Crystal & Space group & Case & Theory & Remark & Result \\
\hline
association equilibrium [Ce(C2O4)2(H2O)4]⁻ + C2O4²⁻ ⇌ [Ce(C2O4)3(H2O)2]³⁻ + 2 H2O in water & - & ligand, in any protonation state: oxalate & ωB97M-V/SMD//B3LYP-D4 with 12 explicit outer waters & this method missed its lab check; the method's mean absolute error on like measurements is 2.5 log units & log stability constant (log₁₀ K) at 25 °C 4.0; ΔrG° at 25 °C -23.0 kJ/mol \\
a shorted capacitor of tetragonal (P4mm) KNbO3 (001) between Ag(001) electrodes & - & 17 cation planes thick, ending in NbO2, fcc Ag strained to fit the film, started as one domain, polarity named as it started, planes counted from the interface that the polarization points away from & r2SCAN+rVV10 & not checked against measurements; the film split into two opposed domains, so its polarization and field are only means & N(EF) in cation plane 13 0.74 per eV per cation; N(EF) in cation plane 14 0.0083 per eV per cation; N(EF) in cation plane 15 0.57 per eV per cation; N(EF) in cation plane 16 0.0076 per eV per cation; N(EF) in cation plane 17 0.57 per eV per cation \\
hexagonal GaN & - & K substitutional on Ga, charge 0, spin 1, about Cs symmetry, nucleus: Ga with 4 N at 1.92 to 1.94 Å, 1.94 Å from the atom with the most spin, mean of 2 alike & r2SCAN on HSE06 geometries & the isotropic part lacks core polarization; in a test radical the isotropic part was over 25% off the all-electron value & A_iso(⁶⁹Ga) -44.3 MHz; b(⁶⁹Ga) (axial hf term, A∥ = a + 2b) -0.94 MHz \\
dissociative electron attachment to InCl2N(SiMe3)2 in the gas phase yielding neutral InCl2 and the N(SiMe3)2⁻ anion & - & hmds: bis(trimethylsilyl)amido & B2GP-PLYP-D3(BJ)//ωB97X-D3(BJ) & not checked against measurements & 0 K thermochemical limit for the reaction 0.86 eV \\
amorphous indium gallium zinc oxide with an atomic ratio of In:Ga:Zn = 2:1:3 & - & O atom (bonded to 2 In and 1 Zn; 2.73 Å from the defect) at interstitial H (charge -1; as H on metal; nearest metals In at 1.9 Å, In at 2.5 Å, In at 2.5 Å, Zn at 2.5 Å and Ga at 2.7 Å) & r²SCAN & not checked against measurements; a learned potential made the glass; usually not the lowest form at this charge; without the cell's charged background, about 0.2 eV higher per unit of positive charge; with the core hole its sign may differ & initial-state O 1s core-level binding energy shift relative to the O average in the defect-free film -0.78 eV; initial-state chemical shift of the O 1s XPS binding energy from the same atom's defect-free value -0.39 eV \\
Si(100)(2×1) with 0.5 ML OH and 0.5 ML H paired on each dimer, with OH confined to one side of the row & - & C atom (in C6H19AlN3; bonded to 3 H and N; C-N 1.45 Å; one of 4 alike) of reacted Al(NMe2)3 (turned into C6H19AlN3 (with H from the slab, on O)), surface concentration Γ = 0.85 nm⁻² & HSE06 ΔSCF on r2SCAN+rVV10 geometries & not checked against measurements; the surface is metastable, as it has a lower form; other products may be lower & shift in carbon 1s binding energy from that of C bonded to 3 H and N in vapor-phase tris(dimethylamino)aluminum (TDMAA) -0.80 eV \\
3C-SiC & - & Fe substitutional on Si, 3C polytype, charge -1, spin 5/2, about Td symmetry, nucleus: C with 4 Si at 1.88 to 1.89 Å, 3.61 Å from the atom with the most spin, mean of 12 alike & HSE & - & isotropic HFCC for ¹³C -0.24 MHz; dipolar ¹³C hyperfine coupling constant T (A∥ = a_iso + 2T) 0.33 MHz; site spin magnetisation (Voronoi-cell integration) 0.002 electrons; p-projected spin magnetization within the atom's PAW sphere 0.001 electrons \\
amorphous In-Ga-Zn oxide (In:Ga:Zn = 2:3:1) & - & Ga atom (bonded to 4 O at 1.82 to 1.91 Å), defect-free, quenched sample 5 & r2SCAN with semicore states & such values missed their lab check; a learned potential made the glass; the sign means little, as η is near 1 & ⁷¹Ga quadrupole coupling constant (C_Q) 22.9 MHz \\
Ga dangling bond with three N back-bonds where Ge replaces the Ga, near the SiO2/Al0.25Ga0.75N interface on the polar faces & - & 0.5 Å inside Al0.25Ga0.75N from interface 1, where its (0001) metal face meets SiO2 & HSE & one site in one model; shallow levels aren't counted; the defect moves or rebonds away from this site; includes a wider rearrangement of the stack & q(EF = E_VBM), Al0.25Ga0.75N 2 e; stable charge state for the Fermi level at the Al0.25Ga0.75N conduction band minimum 0.00 e \\
aqueous cleavage of the Si-Si bond of SiF2-Si on an edge of a ten-atom silicon cage capped with H, as on a (100) face (a cluster model of silicon), by OH⁻ with N(CH3)4⁺ & - & with 3 extra water molecules treated explicitly, 1 mol L⁻¹ preassembled etchant, via an associative pathway & ωB97M-V/SMD//B3LYP-D4 & this method missed its lab check; the change with temperature is unreliable; rough, as its top isn't a saddle & effective activation Gibbs energy at 80 °C (maximum rise above the lowest preceding minimum, reactants included) 44.8 kJ/mol; decadic logarithm of the Eyring–Polanyi rate per bond in s⁻¹ at 80 °C with the pre-formed etchant complex at 1 mol dm⁻³ 6.2 \\
bare (100)-oriented germanium surface with asymmetric dimers in a primitive (2×2) pattern & - & Cl atom (bonded to Ge of the surface; one of 2 alike) of reacted GeCl4 (split into Cl2Ge (on Ge) and 2 × Cl (on Ge)), surface concentration Γ = 0.78 nm⁻² & r2SCAN on r2SCAN+rVV10 geometries & other products may be lower & ground-state QTAIM charge of Cl -0.58 e; atoms-in-molecules (AIM) charge on Cl with the core vacancy present and its charge counted 0.06 e; screening electrons gained by the adsorbate with the core hole (Bader count, which overstates charge transfer) 0.27; range of initial-state Cl 2p3/2 core-level shifts among like atoms (max − min) 0.31 eV \\
(0001) surface of β-Si3N4 covered with NH2 (6.0 nm⁻²) and NH (6.0 nm⁻²) & - & reaction N-SiH2(NEt2)* + NH2 → N-SiH2(NEtCHMe)* + NH3 (hydrogen abstraction by a radical; following N-H* + SiH2(NEt2)2 → N-SiH2(NEt2)* + HNEt2; the grafted Si is bonded to one NH of the surface), 1.50 nm² supercell & RPBE//r2SCAN+rVV10 & not checked against measurements & E(TS) − E(adsorbed reactants) 0.01 eV; relative energy of the TS (separated reactants = 0) -0.05 eV; reverse activation barrier Ea,r with respect to the adsorbed products 0.87 eV; effective activation barrier E_eff (maximum height of any state above any preceding state, desorption included) 0.03 eV \\
InAlP2 & P-4m2 & Pb on In's site & HSE & spin-orbit coupling matters here, and is left out; this method missed its lab check & (+/0) thermodynamic transition level above the valence band edge 1.51 eV; (+/0) thermodynamic transition level below the conduction band edge 0.76 eV; (0/-) thermodynamic transition level above the valence band edge 1.85 eV; (0/-) thermodynamic transition level below the conduction band edge 0.42 eV \\
reaction H2* → 2 H* on Si-terminated TaSi2(10-12) precovered with 11.8 Si per nm² & - & surface cell area 1.53 nm² & RPBE//rev-vdW-DF2 & - & activation energy from the adsorbed reactant 0.70 eV; reverse barrier height, Eb,rev, from products at infinite separation on the surface 1.76 eV; Ea,app (from the gas-phase reactant) 0.74 eV \\
aqueous cleavage of the Ge-Ge bond of GeH2-Ge on an edge of a ten-atom cage cut from germanium and capped with H, as on a (100) face (a cluster model of germanium) by HF & - & 1 M etchant, 3 more waters treated explicitly, direct channel with no intermediate adduct, distinct from the lowest-lying path found & PBE0-D3(BJ)/SMD//B3LYP-D4 & this method missed its lab check; ωB97M-V's barriers for Ge and SiGe are far above those from measured etch rates & effective activation Gibbs energy at 25 °C (maximum rise above the lowest preceding minimum, reactants included) 170.6 kJ/mol \\
initially clean Mo(100) after adsorption of 2.5 H atoms per nm² & - & reaction 1/2 H2(g) → H(surface), 0.79 nm² surface cell & r2SCAN+rVV10 & this method missed its lab check; r2SCAN+rVV10's magnetism here may be an artefact & integral reaction energy at this coverage, averaged from zero coverage -0.85 eV; coverage-averaged reaction energy, 1.3 nm⁻² → this coverage -0.87 eV \\